ScAgZn2 intermetallic (space group Fm-3m), neutral antisite scandium on the silver sublattice, supercell size: 32 atoms, reference: pure elements by PET-OMAD-S (machine-learned potential) -> E_form 0.3 eV
Y3Pd2Al (space group P4/mmm) by AM05 (remark: doubtful: it includes the strain energy of another functional's geometry) -> ΔHf -0.7 eV per atom
V3Pd4 intermetallic (space group Cmmm) by r2SCAN -> a 4.803 Å, unit-cell parameter b 8.317 Å, lattice parameter c 4.933 Å
Pb2SSe (space group Cm), neutral sulfur vacancy (site 2 of 3), supercell size: 36 atoms, reference: pure elements by LDA (remark: doubtful: it includes the strain energy of another functional's geometry) -> E_form 2.5 eV
zirconium tin sulfide (ZrSnS4) (space group C2/c), 2D slab, number of layers: 1 by TM (remark: doubtful: it includes the strain energy of another functional's geometry) -> ΔHf -1.0 eV per atom
Co5CuAl6 intermetallic (space group Cmmm) by r2SCAN -> electronic DOS in a window of about ±0.4 eV centered on the Fermi energy 0.376 states/eV per atom, spin polarization near the Fermi level 29.92 %, largest on-site spin moment 0.785 μ_B
magnesium lead tin telluride (MgPb2SnTe4) (space group P2/m), neutral lithium interstitial defect, 32-site supercell by AM05 -> calculated highest occupied to lowest unoccupied eigenvalue gap 0.000 eV
UCuPO (space group P4/nmm), (100) surface, 5.6 Å film by PBEsol -> calculated Eg 0.0 eV